Within r2SCAN+rVV10, Ag3VS4 (No. 26) is found to have an E_f of -0.47 eV atom⁻¹. Within DFT-r2SCAN, the He interstitial in orthorhombic perovskite CaHfO3 (remark: in a cell of 20 atoms) is found to have an interstitial helium binding energy of -1.57 eV and an excess volume of the cell with one added He atom over the pristine cell of 5.7 Å³. TcAs23Te24Se23Br (P1) was studied in r2SCAN+rVV10, where its magnetization M equals 0.04 Bohr magnetons per atom. Within HSE06+D3, ZrF2 (P63/mmc) is found to have a V/N of 13.3 Å³ per atom. Zr2VW2ReO16 (No. 1) was studied in r2SCAN+rVV10, where its G equals 49 GPa and its elastic modulus (E) equals 129 GPa. Within DFT-r2SCAN, a (100) slab of TiMo2B2 (No. 127) is found to have a work function φ of 4.21 eV. Within DD-RSH-CAM, NaTiS4 (No. 15) is found to have a calculated energy by which the lowest direct gap exceeds the band gap with the DD-RSH-CAM functional of 0.15 eV. Within DFT-r2SCAN, a (310) slab of Ga3AlP4 (No. 215) is found to have a surface energy σ of 1.17 J m-2. Ti7CuAl4 (No. 6) was studied in DFT-r2SCAN, where its magnetization M equals 0.24 Bohr magnetons per atom. Within DFT-r2SCAN, Li2Tl (No. 191) is found to have a magnetization M of 0.00 Bohr magnetons per atom. bulk Janus 3R-MoSeS was studied in DFT-r2SCAN, where its electronic contribution to the dielectric constant from r2SCAN equals 12.63. 9R-Si was studied in DFT-r2SCAN, where its weighted surface energy of the Wulff shape equals 1.58 J m-2, its Wulff area fraction of the main facet family equals 15 %, its ECS flatness equals 1, its Wulff shape elongation equals 1.2, its Wulff crystal sphericity equals 0.97 and its formation energy E_f of 5 nm NPs equals 0.252 eV atom⁻¹. In the lab, Si (Fd-3m) shows a surface energy of 1.24 J/m². Within DFT-r2SCAN, Chevrel-phase YMo6S8 (R-3) is found to have a ρ of 5.60 g/cm3, a ΔE vs. competing phases of -29 meV/atom, a cohesive energy of 5.17 eV atom⁻¹ and a Fermi-level density of states of 0.37 per eV per atom. TaSbO4 (No. 60) was studied in DFT-r2SCAN, where its magnetization M equals 0.00 Bohr magnetons per atom. Zn3Al2GeSe8 (No. 81) was studied in r2SCAN+rVV10, where its K0 equals 49 GPa. Within r2SCAN+rVV10, LiBiS2 (C2/c) is found to have a ρ of 5.45 g/cm3, a ΔE vs. competing phases of 5 meV/atom and a cohesive energy of 3.43 eV atom⁻¹. Co3Sn4 (No. 12) was studied in DFT-r2SCAN, where its magnetization M equals 0.00 Bohr magnetons per atom. Sr4ZnPbN2 (No. 65) was studied in r2SCAN+rVV10, where its ρ equals 5.49 g/cm3, its ΔE vs. competing phases equals 89 meV/atom, its cohesive energy equals 3.44 eV atom⁻¹ and its Fermi-level density of states equals 0.01 per eV per atom. Within DFT-r2SCAN, TiSn2O4 (No. 135) is found to have an E_f of -2.20 eV atom⁻¹. Ca3Gd9Al13Si7O44N4 (C2) was studied in PBEsol, at the excited state's structure, where its energy gap from the Ce³⁺ 5d level up to the bottom of the conduction band equals 0.65 eV. Within r2SCAN+rVV10, Tl4TiO4 (No. 86) is found to have a hydrogenic donor binding energy of 26.9 meV, a donor Bohr radius of 15.4 Å and an effective static dielectric constant seen by a point charge of 17.5. Within DFT-r2SCAN, NiSc8In22TcS48 (No. 146) (remark: the magnetic order is undecided) is found to have a magnetization M of 0.00 Bohr magnetons per atom. Within DFT-HSE06, Mg5Zn2O7 (C2/m) is found to have a calculated smallest direct gap of 5.50 eV, a ρ of 4.59 g/cm3 and a ΔE vs. competing phases of 36 meV/atom. The (001) surface of TaB (Cmcm) was studied in DFT-PBEsol, where its surface energy σ equals 3.82 J m-2. Be2Sn3Se3S3Cl4 (No. 2) (non-spin-polarized) was studied in DFT-r2SCAN, where its ρ equals 3.14 g/cm3 and its cohesive energy equals 3.49 eV atom⁻¹. Fe7N2 (No. 20) was studied in DFT-r2SCAN, where its E_f equals -0.01 eV atom⁻¹. Cs2ZnSnSe4 (No. 15) was studied in r2SCAN+rVV10, where its V/N equals 33.4 Å³ per atom. Within DFT-HSE06, La10Bi8O27 (P1) is found to have a calculated smallest direct gap of 2.22 eV and a calculated band gap with SOC of 2.10 eV. Cu2Si2O5 (No. 1) was studied in r2SCAN+U+rVV10, where its calculated energy gap equals 2.51 eV. Within DFT-r2SCAN, Bi2Hf24Zr11Ge11O96 (Imm2) is found to have a magnetization M of 0.00 Bohr magnetons per atom. Within DFT-PBEsol, a (0001) slab of Ni2In2Al (No. 164) (non-spin-polarized) is found to have a work function φ of 4.16 eV. Pt3B (P6322) was studied in DFT-r2SCAN, where its G equals 34 GPa and its elastic modulus (E) equals 96 GPa.